Computed values

Formula, Symmetry, Case, Theory, Remark, Result
Ag2MnGeTe4, I-42m, -, r²SCAN, -, heat of formation -0.20 eV per atom
Pr4EuN5, R-3m, -, r²SCAN+rVV10, -, volume per atom 17.3 Å³/atom
B6 Hf2 Y1, P6/mmm, (30-32) surface plane, r²SCAN, -, work function φ 3.53 eV
FeSiB, C2/m, (11-2) surface, r²SCAN, -, surface energy 1.99 J m-2
Co1 O1 P1 Sc1, P4/nmm, "(111) surface plane, slab: large", RPBE, -, RPBE-calculated nitrogen adsorption energy ΔE_N* -0.03 eV; RPBE-calculated oxygen adsorption energy ΔE_O* -0.50 eV; ΔE_N* − ΔE_O* (RPBE) 0.466 eV
LaOSe, Cmce, -, HSE, -, volume per atom 20.9 Å³/atom
Al3 Re1 Y2, P6_3/mmc, -, r²SCAN, -, heat of formation -0.51 eV per atom
Pt3B2, R-3c, (01-12) surface, r²SCAN, -, surface energy 1.41 J m-2
In2 Se1 Te2, Cc, -, r²SCAN+rVV10, -, volume per atom 33.9 Å³/atom
PdCd, P4/mmm, neutral Pd vacancy, r²SCAN with the RPA's correction, -, RPA-corrected E_f(V_Pd) 1.50 eV
N4 Zn1 Zr6, Cmcm, Li(i) center, r²SCAN, -, Li–host binding energy for a single guest atom -2.96 eV; insertion voltage V_ins (one Li atom added) -2.96 V; relaxation volume of one Li interstitial 8.6 Å^3; change in total magnetic moment of the cell on adding one Li atom 0.00 Bohr magnetons
foordite SnNb2O6, -, -, "r²SCAN for the defects, against the other code's G0W0 band edges", -, depth of the n-type pinning level below the G₀W₀ quasiparticle CBM 0.30 eV
Au1 Ga1 Sr1, P2_13, -, r²SCAN+rVV10, -, compression modulus 59 GPa
M-SmTaO4, -, -, HSE, 4f moments left out, magnetization M 0.00 Bohr magnetons per atom
As1 Cu1 Te1, Pnma, -, r²SCAN, -, magnetization M 0.00 Bohr magnetons per atom
Ge1 In4 La3, I4/mcm, (213) surface plane, r²SCAN+rVV10, -, surface energy 1.07 J m-2